Simulation summary

Formula; System; Theory; Remark; Surface-normal component of the infrared intensity per cell [km/mol]
α-cristobalite SiO2(101) with 4.9 single silanols per nm²; "band of the Si-O stretch of OH bonded to Si (mixed with the bend of OH bonded to Si; motion of the slab's own bonds; the higher in wavenumber of 2 such; 2 modes per cell) at the reacting site after the step O-H* + SiMe3(OMe) → O-SiMe2(OMe)* + CH4, 1.6 nm² cell"; rev-vdW-DF2; "not checked against measurements; the product may have lower forms"; 7.7